Simulation summary

## SiO₂ (space group I4₁/amd, No. 141)
SCAN results
remark: doubtful: it includes the strain energy of another functional's geometry
energy relative to the C2221 structure: 191.3 meV/atom